First-principles data

r2SCAN+SOC run on tetragonal NbMo3Al4 (space group I4mm) finished: DOS near EF (about ±0.4 eV) = 0.607 states/eV per atom, ΔE_mix vs. P4/nmm MoAl and P4/nmm NbAl = 11.09 meV per atom
MVS run on cubic Mn3Pt (space group Pm-3m), rhenium atom occupying a manganese lattice site (Re_{Mn}), 1 in every 24 substituted (remark: doubtful) finished: DOS near EF (about ±0.4 eV) = 0.764 states/eV per atom, spin polarisation near the Fermi level = -19.31 %, maximum spin magnetic moment on a single atom = 3.592 Bohr magnetons
r²SCAN run on W2AgCuAl8 (space group P312), Nb substituting for W (next to 9 Al and 3 Cu), 1 in 6 finished: DOS near EF (about ±0.4 eV) = 0.494 states/eV per atom
DFT-LDA run on tetragonal Ti2Ru3IrAl2 (space group P4/mmm) finished: DOS near EF (about ±0.4 eV) = 0.360 states/eV per atom
HSE run on tetragonal Hf2Ge (space group I4/mcm), titanium atom occupying a hafnium lattice site (Ti_{Hf}), 1 in every 16 substituted finished: DOS near EF (about ±0.4 eV) = 0.302 states/eV per atom
SCAN run on monoclinic CSi7 (space group C2/m) finished: DOS near EF (about ±0.4 eV) = 0.395 states/eV per atom
r2SCAN+rVV10 run on orthorhombic palladium monosilicide, germanium atom occupying a silicon lattice site (Ge_{Si}), 1 in every 16 substituted finished: DOS near EF (about ±0.4 eV) = 0.262 states/eV per atom
HSE run on rhombohedral SnSbAs2 (space group R3m), bismuth atom occupying a tin lattice site (Bi_{Sn}), with 25% bismuth finished: DOS near EF (about ±0.4 eV) = 0.304 states/eV per atom
rev-vdW-DF2 run on tetragonal ScV4Al8 (space group I4/mmm) finished: DOS near EF (about ±0.4 eV) = 0.716 states/eV per atom
GGA-PBEsol run on theta-tantalum nitride (space group P-6m2), titanium atom occupying a tantalum lattice site (Ti_{Ta}), 1 in every 18 substituted finished: DOS near EF (about ±0.4 eV) = 0.226 states/eV per atom
PBEsol+D3(BJ) run on orthorhombic LiLaSn2 (space group Cmcm) finished: DOS near EF (about ±0.4 eV) = 0.307 states/eV per atom
GGA-PBEsol run on EuRu2P2 (space group I4/mmm), Os substituting for Ru, 1 in 10 finished: DOS near EF (about ±0.4 eV) = 1.222 states/eV per atom, spin polarisation near the Fermi level = 71.90 %, cell spin magnetic moment = 33.8 Bohr magnetons, maximum spin magnetic moment on a single atom = 6.676 Bohr magnetons